{"formula": "HgFeHF6", "sg": "P1", "xc": "r2SCAN+U", "max. atomic-sphere spin moment ms [μB]": 4.01}
{"formula": "Cs₂Mn₃S₄", "sg": "#72", "xc": "r2SCAN+rVV10", "max. atomic-sphere spin moment ms [μB]": 4.10}
{"formula": "(O₂)RuF₅", "sg": "#71", "xc": "r2SCAN+rVV10", "max. atomic-sphere spin moment ms [μB]": 1.63}
{"formula": "RbFe₂Cl₈", "sg": "#12", "xc": "r2SCAN+U+rVV10", "max. atomic-sphere spin moment ms [μB]": 3.82}
{"formula": "Mn₃Ru₃ZnP₄", "sg": "#187", "xc": "DFT (r2SCAN)", "max. atomic-sphere spin moment ms [μB]": 3.10}
{"formula": "CuMg₁₄ZnO₁₆", "sg": "#47", "xc": "r2SCAN+U", "max. atomic-sphere spin moment ms [μB]": 0.67}
{"formula": "AgCrIrO₆", "sg": "#163", "xc": "DFT (r2SCAN)", "max. atomic-sphere spin moment ms [μB]": 1.55}
{"formula": "Ti5Al2Sn", "sg": "I4/mmm", "xc": "DFT (r2SCAN)", "max. atomic-sphere spin moment ms [μB]": 0.38, "avg. spin splitting (VBM − 1 eV to VBM) [eV]": 0.081, "average spin splitting within 1 eV above the conduction band minimum [eV]": 0.095, "maximum current spin polarization [%]": 18, "energy by which the best altermagnetic configuration is favored over the best non-altermagnetic one [meV per magnetic atom]": -6.3}
{"formula": "MoP₂O₇", "sg": "#14", "xc": "r2SCAN+U", "max. atomic-sphere spin moment ms [μB]": 1.12, "energy by which the best altermagnetic configuration is favored over the best non-altermagnetic one [meV per magnetic atom]": -2.8}
{"formula": "HfCrP", "sg": "Pnma", "xc": "DFT (r2SCAN)", "max. atomic-sphere spin moment ms [μB]": 2.40, "energy by which the best altermagnetic configuration is favored over the best non-altermagnetic one [meV per magnetic atom]": -206}
{"formula": "K2WBr4Cl2", "sg": "C2/m", "xc": "r2SCAN+U+rVV10", "max. atomic-sphere spin moment ms [μB]": 1.26}
{"formula": "Sr₂Cu(OH)₆ (strontium hexahydroxocuprate(II))", "sg": "#14", "xc": "r2SCAN+U", "max. atomic-sphere spin moment ms [μB]": 0.71, "avg. spin splitting (VBM − 1 eV to VBM) [eV]": 0.019, "average spin splitting within 1 eV above the conduction band minimum [eV]": 0.002}
{"formula": "LaMgCoGe2", "sg": "I-4m2", "xc": "DFT (r2SCAN)", "max. atomic-sphere spin moment ms [μB]": 1.69}
{"formula": "rock-salt manganese mononitride", "sg": "#225", "xc": "DFT (r2SCAN)", "max. atomic-sphere spin moment ms [μB]": 3.30, "measured": "MnN (θ, tetragonally distorted rocksalt, I4/mmm): ordered moment 3.3 μB (for Mn, 298 K, neutron powder diffraction)"}
{"formula": "WCrRhIr", "sg": "#47", "xc": "DFT (r2SCAN)", "max. atomic-sphere spin moment ms [μB]": 2.02}
{"formula": "Mn₂CuSn₂", "sg": "#51", "xc": "DFT (r2SCAN)", "max. atomic-sphere spin moment ms [μB]": 3.52, "energy by which the best altermagnetic configuration is favored over the best non-altermagnetic one [meV per magnetic atom]": -35}
{"formula": "MnN₄H₈Cl₂ (dichlorobis(hydrazine)manganese(II))", "sg": "#12", "xc": "r2SCAN+rVV10", "max. atomic-sphere spin moment ms [μB]": 4.26}
{"formula": "WOI₃", "sg": "#136", "xc": "r2SCAN+U+rVV10", "max. atomic-sphere spin moment ms [μB]": 0.48, "avg. spin splitting (VBM − 1 eV to VBM) [eV]": 0.018, "average spin splitting within 1 eV above the conduction band minimum [eV]": 0.003, "energy by which the best altermagnetic configuration is favored over the best non-altermagnetic one [meV per magnetic atom]": 0.9}
{"formula": "V₁₂PtAl₃", "sg": "#47", "xc": "DFT (r2SCAN)", "max. atomic-sphere spin moment ms [μB]": 0.75}
{"formula": "Fe₅CoGe₆", "sg": "#10", "xc": "DFT (r2SCAN)", "max. atomic-sphere spin moment ms [μB]": 2.39}
{"formula": "FeW(PO₄)₂", "sg": "#11", "xc": "r2SCAN+U", "max. atomic-sphere spin moment ms [μB]": 3.37}
{"formula": "Fe₂Zn₅", "sg": "#127", "xc": "DFT (r2SCAN)", "max. atomic-sphere spin moment ms [μB]": 2.57, "avg. spin splitting (VBM − 1 eV to VBM) [eV]": 0.058, "average spin splitting within 1 eV above the conduction band minimum [eV]": 0.071, "energy by which the best altermagnetic configuration is favored over the best non-altermagnetic one [meV per magnetic atom]": 3.6}
{"formula": "cubic Ni₃B₇O₁₃Cl boracite", "xc": "r2SCAN+U", "max. atomic-sphere spin moment ms [μB]": 1.72, "avg. spin splitting (VBM − 1 eV to VBM) [eV]": 0.008, "average spin splitting within 1 eV above the conduction band minimum [eV]": 0.00, "energy by which the best altermagnetic configuration is favored over the best non-altermagnetic one [meV per magnetic atom]": 1.1}
{"formula": "V₂MnPd₉", "sg": "#123", "xc": "DFT (r2SCAN)", "max. atomic-sphere spin moment ms [μB]": 4.25}